{"compound": "ilmenite-type NbLiO3", "system": "+2.25% [1-100] uniaxial strain, lateral dimensions fixed", "experimental value": "unstrained NbLiO3 (R3c): band gap = 4.0 eV (approximate)", "method": "QSGW", "calculated Eg [eV]": 6.90}